Simulation summary

At the MACE-MPA-0 (machine-learned potential) level, ScGaAl2O6 (R3) shows a bulk modulus of 200 GPa. According to LDA, MoReS4 (P-6m2) (lattice fixed to that of MoReSe4) has a density of states within about 0.2 eV of the Fermi level of 0.474 states/eV per atom and a largest spin moment on one atom of 0.000 μB. At the LDA level, MoSSe (P-3m1) (P-3m1 order with 25% unlike pairs) (remark: doubtful: it includes the strain energy of another functional's geometry) shows an energy relative to the P-6m2 order with 30% unlike pairs of -2.957 meV/atom. At the PBEsol+D3(BJ) level, MgAl2SiO6 (P-3m1) (+3% biaxial strain in the (0001) plane) shows a hole mass (harmonic mean over directions) of 1.243 m_e, an energy relative to the unstrained cell of 20.97 meV/atom and a mean in-plane stress, positive in tension of 10.99 GPa. At the GFN1-xTB (tight binding) level, Ti3V2N5 (R-3m) (+1% uniaxial deformation along [0001]) shows a volume of 8.4 Å³ per atom. According to MACE-MPA-0 (machine-learned potential), Ti2W2NiCu3 (I4mm) has a volume of 14.0 Å³ per atom. According to r²SCAN, Nb2W5 (C2/m) (-1% uniaxial deformation along [100]) has a density of states within about 0.2 eV of the Fermi level of 0.403 states/eV per atom, an energy relative to the unstrained cell of 1.586 meV/atom and a uniaxial stress, positive in tension of -3.177 GPa. According to MACE-MPA-0 (machine-learned potential), VPtTe4 (P2/m) (-1.2% (001) biaxial strain) has a volume of 26.8 Å³ per atom. At the LDA level, TiSiC2 (P3m1) (+1% (0001) biaxial strain) shows a lowest optical phonon at the zone centre (negative if imaginary) of 68.78 cm⁻¹. At the PET-OMAD-S (machine-learned potential) level, NbWTi2O8 (P2/m) (-2% (010) biaxial strain) shows an energy relative to the unstrained cell of 10.47 meV/atom and a mean in-plane stress, positive in tension of -7.907 GPa. At the HSE06@PBE level, GeSi2O6 (C2) (+2% (001) biaxial strain) shows a calculated smallest direct gap of 6.821 eV. At the GFN1-xTB (tight binding) level, SnSi4C5 (R3m) shows a mean electron effective mass of 0.60 electron masses.